Calculated properties

At the transition-state theory on r2SCAN+rVV10 level, the reaction O-H* + HfCpCl3 → O-HfCl3* + CpH (HfCpCl3 = trichloro(cyclopentadienyl)hafnium) at a full inhibitor layer of acetic acid (bound by AcOH + OH* → C2H3O2* + H2O; 6.7 per nm²), less one molecule per cell, on a-HfO2 (6.7 OH/nm²) (in-plane cell area 1.19 nm², pressure of the gas 10 Pa) (remark: not checked against measurements; a lower path may exist; a surface atom is drawn up, over an unknown barrier; an unconfirmed saddle; one patch of a glass that a learned potential made; the top may be a constrained point on the way into the layer; with estimated vibrations) shows a log10 of the net rate per site in s⁻¹ at 150 °C, ignoring competing reactions of -10.4, a log10 of the net rate per site in s⁻¹ at 250 °C, ignoring competing reactions of -8.7 and a log10 of the net rate per site in s⁻¹ at 350 °C, ignoring competing reactions of -7.6.